formula, symmetry, functional, theoretical bandgap [eV]
Ba2ZnAsP, "Ima2, #46", DD-RSH-CAM, 1.4